First-principles data

Calculations on a free-standing (010) slab of polar orthorhombic (Pca21) ZrO2 with 6 cation layers (polarization axis c, +1.5% applied biaxial strain, adsorbate-free) with r²SCAN+rVV10 (remark: not checked against measurements; it may have no barrier to the lower form; only metastable; the k-mesh can miss a band edge) yield a mean electron affinity χ of the two faces, referenced to the bulk conduction band minimum of 3.48 eV.
Calculations on a free-standing (111) slab of polar orthorhombic (Pca21) HfO2 with 3 cation layers (polar axis along c, 4 H2O adsorbed on each surface and 1 H⁺ transferred from the positive to the negative surface per 45 Å² cell) with HSE06 on r²SCAN+rVV10 geometries (remark: not checked against measurements; some molecules are loosely bound and turn easily; sensitive to the arrangement of H; the k-mesh can miss a band edge) yield an electron affinity χ of the positively poled surface, referenced to the bulk conduction band minimum of 0.82 eV and a bulk-based EA of the negatively polarized surface of -0.10 eV.